Simulation summary

Task: estimate the r²SCAN result for KBi(CO3)2 [C2/c].
Answer: theoretical SOC-corrected minimum direct gap 3.79 eV

Task: estimate the r²SCAN result for Na2BiScO4 [P2/m].
Answer: theoretical SOC-corrected minimum direct gap 2.39 eV

Task: estimate the r2SCAN+rVV10 result for Na2InAlTe4 [I-4].
Answer: theoretical SOC-corrected minimum direct gap 2.03 eV

Task: estimate the r2SCAN+rVV10 result for La3PaS7 [Cmcm].
Answer: theoretical SOC-corrected minimum direct gap 1.47 eV

Q: What does r2SCAN+rVV10 give for CsNa2Pb2Br7 [I4/mmm]?
A: The theoretical SOC-corrected minimum direct gap is 1.35 eV.

Q: What does r2SCAN+rVV10 give for Tl2SrHgBr6 [R3]?
A: The theoretical SOC-corrected minimum direct gap is 2.72 eV.

Q: What does r²SCAN give for Sb2O5 [Pbam]?
A: The theoretical SOC-corrected minimum direct gap is 0.95 eV.

Task: estimate the r2SCAN+rVV10 result for HgGeS3 [P-1].
Answer: theoretical SOC-corrected minimum direct gap 2.15 eV